Computed values

Compound  Space group  Functional  Result
Y2BiRuO8  Cmmm  r2SCAN meta-GGA  splitting between the top valence band and the next same-spin band 0.16 eV
Mn2Sb2O7  Fd-3m  r2SCAN+U  n(Mn 3d) per atom summed over filled states 5.1; manganese 3d band centre (filled states only, valence band top at zero) -2.73 eV; n(Sb 5s) per atom summed over filled states 0.6; antimony 5s band centre (filled states only, valence band top at zero) -10.24 eV; n(Sb 5p) per atom summed over filled states 1.1; antimony 5p band centre (filled states only, valence band top at zero) -6.85 eV
HfNbIn2  P4/mmm  r2SCAN meta-GGA  interband contribution to ε_2 at 0.5 eV 42; interband contribution to ε_2 at 0.75 eV 54; interband contribution to ε_2 at 1 eV 30; interband contribution to ε_2 at 1.25 eV 21; interband contribution to ε_2 at 1.5 eV 17; interband contribution to ε_2 at 2 eV 16
AgNi2IO6  R3  r2SCAN+U  electron DOS effective mass 0.37 m_e; effective density of states for electrons at room temperature 5.8e+18 cm^-3; energy of the next same-spin conduction band above the lowest conduction band 1.92 eV; separation between the spin-up and spin-down conduction band minima 0.00 eV; m_h 7.5 m_e; density-of-states mass m_d* for holes 14 m_e